Simulation summary

bare Ru(0001), reaction [C4H9N]H* + Ru(EtCp)2 → [C4H9N]Ru(EtCp)* + EtCpH (Ru(EtCp)2 = bis(ethylcyclopentadienyl)ruthenium) at a full inhibitor layer of butylamine (bound by BuNH2 → C4H10N* + ½ H2; 2.5 per nm²), 1.57 nm² cell, gas at 10 Pa
functional: transition-state theory on r2SCAN+rVV10
remark: not checked against measurements; an unconfirmed saddle; the product can fall back, so it assumes a further step that takes 1 s; the separated products may be too high; with estimated vibrations
log₁₀ of the net reaction rate per surface site (s⁻¹) at 150 °C, side reactions ignored: -24.6
log₁₀ of the net reaction rate per surface site (s⁻¹) at 250 °C, side reactions ignored: -20.9
log₁₀ of the net reaction rate per surface site (s⁻¹) at 350 °C, side reactions ignored: -17.3

amorphous SiO2 with 4.1 OH per nm², carrying the product of O-H* + Ru(tmm)(CO)3 → O-Ru(CO)3(tmm·H)*, reaction Ru(CO)3(tmm·H)* + H2 → Ru(CO)2(tmm·H)(H2)* + CO, 1.45 nm² cell, gas at 10 Pa
functional: transition-state theory on rev-vdW-DF2//r2SCAN+rVV10
remark: not checked against measurements; a lower path may exist; one patch of a glass that a learned potential made; the ligand could probably leave far faster unaided; the slab has a lower form; with estimated vibrations
log₁₀ of the net reaction rate per surface site (s⁻¹) at 150 °C, side reactions ignored: -14.8
log₁₀ of the net reaction rate per surface site (s⁻¹) at 250 °C, side reactions ignored: -11.3
log₁₀ of the net reaction rate per surface site (s⁻¹) at 350 °C, side reactions ignored: -8.9
log₁₀ of the net reaction rate per surface site (s⁻¹) at 450 °C, side reactions ignored: -7.2

a-HfO<sub>2</sub> with an OH site density of 6.7 sites/nm², reaction O-H* + Hf(MeCp)2Me2 → O-Hf(MeCp)Me2* + MeCpH (Hf(MeCp)2Me2 = dimethylbis(methylcyclopentadienyl)hafnium) at a full inhibitor layer of aniline (bound by aniline + OH* → C6H6N* + H2O; 4.2 per nm²), 1.19 nm² supercell, gas pressure 10 Pa
functional: transition-state theory on r2SCAN+rVV10
remark: not checked against measurements; crowded by its periodic images; from a constrained structure, not a true saddle; one patch of a glass that a learned potential made; the final products' energy is unknown; with estimated vibrations
log₁₀ of the net reaction rate per surface site (s⁻¹) at 150 °C, side reactions ignored: -72.9
log₁₀ of the net reaction rate per surface site (s⁻¹) at 250 °C, side reactions ignored: -59.4
log₁₀ of the net reaction rate per surface site (s⁻¹) at 350 °C, side reactions ignored: -50.3

a-Al<sub>2</sub>O<sub>3</sub> with an OH site density of 7.2 sites/nm², reaction O-H* + MoCl5 → O-MoCl4* + HCl at a full inhibitor layer of acetic acid (bound by AcOH + OH* → C2H3O2* + H2O; 5.4 per nm²), less one molecule per cell,, 1.11 nm² supercell, gas pressure 10 Pa
functional: transition-state theory on optB88-vdW//r2SCAN+rVV10
remark: not checked against measurements; a surface atom is drawn up, over an unknown barrier; from a constrained structure, not a true saddle; one patch of a glass that a learned potential made; the reference layer relaxed to a lower form; the slab has a lower form; the top may be a constrained point on the way into the layer; with estimated vibrations
log₁₀ of the net reaction rate per surface site (s⁻¹) at 250 °C, side reactions ignored: -14.5
log₁₀ of the net reaction rate per surface site (s⁻¹) at 400 °C, side reactions ignored: -11.8
log₁₀ of the net reaction rate per surface site (s⁻¹) at 550 °C, side reactions ignored: -10.1

bare tungsten(110), reaction [C5H14NSi]* + MoCp2H2 → H* + [C5H14NSi]MoH(C5H5)2* (MoCp2H2 = bis(cyclopentadienyl)dihydridomolybdenum) at a full inhibitor layer of (dimethylamino)trimethylsilane (bound by SiMe3(NMe2) → SiC5H14N* + ½ H2; 2.0 per nm²), 1.48 nm² supercell, gas pressure 10 Pa
functional: transition-state theory on optB88-vdW//r2SCAN+rVV10
remark: not checked against measurements; a structure isn't fully relaxed; from a constrained structure, not a true saddle; the final products' energy is unknown; with estimated vibrations
log₁₀ of the net reaction rate per surface site (s⁻¹) at 150 °C, side reactions ignored: -43.2
log₁₀ of the net reaction rate per surface site (s⁻¹) at 250 °C, side reactions ignored: -35.1
log₁₀ of the net reaction rate per surface site (s⁻¹) at 350 °C, side reactions ignored: -29.7

bare copper(111), reaction Mo(CO)6 → Mo(CO)5* + CO*, 0.88 nm² supercell, gas pressure 10 Pa
functional: transition-state theory on rev-vdW-DF2//r2SCAN+rVV10
remark: this method missed its lab check on sticking probabilities; no saddle was found; the product can fall back, so it assumes a further step that takes 1 s
log₁₀ of the net reaction rate per surface site (s⁻¹) at 150 °C, side reactions ignored: -0.1
log₁₀ of the net reaction rate per surface site (s⁻¹) at 250 °C, side reactions ignored: -2.7
log₁₀ of the net reaction rate per surface site (s⁻¹) at 350 °C, side reactions ignored: -4.3
log₁₀ of the net reaction rate per surface site (s⁻¹) at 450 °C, side reactions ignored: -5.5

amorphous Si3N4 with 4.3 NH2 and 4.3 NH per nm², reaction C4H11N* → C4H8 + H2N* + H* at a full inhibitor layer of butylamine (bound by BuNH2 → C4H11N*; 1.7 per nm²), 1.16 nm² cell
functional: transition-state theory on optB88-vdW//r2SCAN+rVV10
remark: r2SCAN+rVV10 missed its lab check on layers' densities and losses; its edge-sharing tetrahedra may be unusually reactive; one patch of a glass that a learned potential made; other bonds change too; the initial surface has a lower form; the loss may only thin the layer; the slab has a lower form
log₁₀ of the net reaction rate per surface site (s⁻¹) at 150 °C, side reactions ignored: -4.3
log₁₀ of the net reaction rate per surface site (s⁻¹) at 250 °C, side reactions ignored: -1.0
log₁₀ of the net reaction rate per surface site (s⁻¹) at 350 °C, side reactions ignored: 1.2
log₁₀ of the net reaction rate per surface site (s⁻¹) at 450 °C, side reactions ignored: 2.8

native copper oxide modeled as Cu<sub>2</sub>O(100) with 5.6 bridging OH nm⁻², reaction HfCl4 → HfCl3* + Cl* at a full inhibitor layer of (dimethylamino)trimethylsilane (bound by SiMe3(NMe2) + H* → SiC3H9* + C2H7N; 2.8 per nm²), 1.43 nm² supercell, gas pressure 10 Pa
functional: transition-state theory on r2SCAN+rVV10
remark: not checked against measurements; a product has no bond to the surface, and might desorb; a surface atom is drawn up, over an unknown barrier; with estimated vibrations
log₁₀ of the net reaction rate per surface site (s⁻¹) at 150 °C, side reactions ignored: -8.8
log₁₀ of the net reaction rate per surface site (s⁻¹) at 250 °C, side reactions ignored: -7.4
log₁₀ of the net reaction rate per surface site (s⁻¹) at 350 °C, side reactions ignored: -6.5

bare molybdenum(110), reaction FC6H4NH2 → C6H5FN* + H* (by N-H scission), 1.12 nm² supercell, gas pressure 10 Pa
functional: transition-state theory on optB88-vdW//r2SCAN+rVV10
remark: r2SCAN+rVV10 missed its lab check on sticking probabilities
log₁₀ of the net reaction rate per surface site (s⁻¹) at 150 °C, side reactions ignored: 4.1
log₁₀ of the net reaction rate per surface site (s⁻¹) at 250 °C, side reactions ignored: 4.3
log₁₀ of the net reaction rate per surface site (s⁻¹) at 350 °C, side reactions ignored: 4.3
log₁₀ of the net reaction rate per surface site (s⁻¹) at 450 °C, side reactions ignored: 4.3

bare TiN(100), reaction [C6H6N]* + Ru(PhEt)(Et-chd) → [C6H6N]Ru(PhEt)* + Et-chd (Ru(PhEt)(Et-chd) = (1-ethyl-1,4-cyclohexadiene)(ethylbenzene)ruthenium) at a full inhibitor layer of aniline (bound by aniline → C6H6N* + ½ H2; 4.5 per nm²), less one molecule per cell,, 1.78 nm² cell, gas at 10 Pa
functional: transition-state theory on r2SCAN+rVV10
remark: not checked against measurements; from a constrained structure, not a true saddle; its electronic state is in doubt; with estimated vibrations
log₁₀ of the net reaction rate per surface site (s⁻¹) at 150 °C, side reactions ignored: -19.5
log₁₀ of the net reaction rate per surface site (s⁻¹) at 250 °C, side reactions ignored: -16.0
log₁₀ of the net reaction rate per surface site (s⁻¹) at 350 °C, side reactions ignored: -13.6

a-TiO<sub>2</sub> with an OH site density of 4.1 sites/nm², reaction C2H5O* + H2 → EtOH + H* at a full inhibitor layer of ethanol (bound by EtOH + OH* → C2H5O* + H2O; 4.1 per nm²), 1.46 nm² supercell, gas pressure 10 Pa
functional: transition-state theory on ωB97M-V//r2SCAN+rVV10
remark: r2SCAN+rVV10 missed its lab check on layers' densities and losses; one patch of a glass that a learned potential made; the loss may only thin the layer
log₁₀ of the net reaction rate per surface site (s⁻¹) at 150 °C, side reactions ignored: -14.5
log₁₀ of the net reaction rate per surface site (s⁻¹) at 250 °C, side reactions ignored: -11.3
log₁₀ of the net reaction rate per surface site (s⁻¹) at 350 °C, side reactions ignored: -9.1
log₁₀ of the net reaction rate per surface site (s⁻¹) at 450 °C, side reactions ignored: -7.5

hydroxylated m-ZrO<sub>2</sub>(-111) with 4.5 bridging OH/nm², reaction MoCl5 → MoCl4* + Cl* at a full inhibitor layer of butanethiol (bound by BuSH + OH* → C4H9S* + H2O; 3.0 per nm²), less one molecule per cell,, 1.33 nm² supercell, gas pressure 10 Pa
functional: transition-state theory on optB88-vdW//r2SCAN+rVV10
remark: not checked against measurements; from a constrained structure, not a true saddle; the product can fall back, so it assumes a further step that takes 1 s; the true top may be higher; with estimated vibrations
log₁₀ of the net reaction rate per surface site (s⁻¹) at 250 °C, side reactions ignored: -2.7
log₁₀ of the net reaction rate per surface site (s⁻¹) at 400 °C, side reactions ignored: -2.1
log₁₀ of the net reaction rate per surface site (s⁻¹) at 550 °C, side reactions ignored: -2.2

amorphous InGaZnO4 with 6.9 OH per nm², reaction [C4H9S]* + Hf(NMe2)4 → NMe2* + [C4H9S]Hf(NMe2)3 (Hf(NMe2)4 = tetrakis(dimethylamido)hafnium) at a full inhibitor layer of butanethiol (bound by BuSH + OH* → C4H9S* + H2O; 5.2 per nm²), 1.16 nm² cell, gas at 10 Pa
functional: transition-state theory on optB88-vdW//r2SCAN+rVV10
remark: not checked against measurements; a higher saddle may lie on the way; from a constrained structure, not a true saddle; one patch of a glass that a learned potential made; the separated products may be too high; the slab has a lower form; with estimated vibrations
log₁₀ of the net reaction rate per surface site (s⁻¹) at 150 °C, side reactions ignored: -22.0
log₁₀ of the net reaction rate per surface site (s⁻¹) at 250 °C, side reactions ignored: -18.9
log₁₀ of the net reaction rate per surface site (s⁻¹) at 350 °C, side reactions ignored: -16.8